DFT results

Formula  Symmetry  System  Functional  Remark  Direction-averaged surface stress (tensile positive) [N/m]
Pd₂₁Ge₈  I4₁/a  (101)-oriented surface, top layer Pd, then Pd₃Ge  DFT-r2SCAN  -  1.3
La₅YP₆  C2/m  (010)-oriented surface, top layer La₂P₂, then LaYP₂  r2SCAN+rVV10  -  0.9
BaAu₂Se₂  I4₁/amd  (103)-oriented surface, top layer a half layer of Au, then Se  r2SCAN+rVV10  -  0.7
Pr₂TiO₅  Pnma  (210)-oriented surface, top layer 3 O, then 2 O  DFT-r2SCAN  4f levels left out  1.8
K₂Hg₃Ge₂S₈  C2  (10-1)-oriented surface, top layer 2 S, then 2 S and Ge  r2SCAN+rVV10  -  0.6
Zr₄NiN₂  Cmcm  (100)-oriented surface, top layer Zr₄NiN₂, then Zr₄NiN₂  DFT-r2SCAN  -  2.5
LiErGe  P-62m  (10-10)-oriented surface, top layer Er, then Ge  DFT-r2SCAN  -  -0.1
La₂Ni₃  Cmce  (001)-oriented surface, top layer a half layer of Ni, then La  DFT-r2SCAN  -  1.9